Computed values

hexagonal molybdenum monophosphide (under uniaxial strain of -0.8% in the [11-20] direction) was studied in PET-MAD-S 1.6 (machine-learned potential), where its energy relative to the unstrained cell equals 0.844 meV/atom and its uniaxial stress, positive in tension equals -2.324 GPa. CdZn4Se5 in I-4m2 (+2.4% biaxial strain in the (001) plane) was studied in PBE, where its hole mass (harmonic mean over directions) equals 0.194 m_e, its energy relative to the unstrained cell equals 5.185 meV/atom and its mean in-plane stress, positive in tension equals 1.460 GPa.